DFT results

crystal  space group  case  theory  remark  theoretical band gap [eV]
MoAl  Fd3̄m  (110) surface plane, thickness t = 6.5 Å  HSEsol  -  0.00
CaMg₂Bi₂  Fmmm  -  DFT (r2SCAN)  -  0.20
In₄AlPSb₄  Imm2  (100) surface plane, thickness t = 4.4 Å  DFT-PBEsol  -  1.21
RuCo4Al5  -  (101) film, about 11 Å thick ({510} on the underlying cubic axes)  BEEF-vdW  -  0.00
HgSn3SbAs  P21/m  -  HISS  -  0.00
Ti5FeN6  C2/m  (010) surface, 8.9 Å film  hybrid DFT (HSE06)  not the ground state  0.00
CaMgGe  P4/nmm  (100) surface plane, thickness t = 13.1 Å  HSE12s  -  0.41
Sr₂RuCoSi₂  P4̄m2  -  hybrid DFT (HSE06)  -  0.00
IrCo3Ni2  P3m1  (11-20) surface, 3.8 Å film  HISS  -  0.00
WAl  P4/nmm  (100) surface plane, thickness t = 13.0 Å  hybrid DFT (HSE06)  -  0.00
Ni₂SeS₃  P3̄m1  two-dimensional (2D) nanosheet, layer count 2  PBEsol+DMFT  -  0.00
YSc₂Te₄  -  (001) slab, thickness ≈ 13 Å, indices referred to the ordered cell  HSE12s  -  0.00